Simulation summary

Calculations on FeO24P6Sn2Ti3 (space group #1) with r²SCAN+U yield a bulk modulus B of 50 GPa.
Calculations on Ba12Au6Sb (space group Im-3) with r2SCAN yield a bulk modulus B of 18 GPa.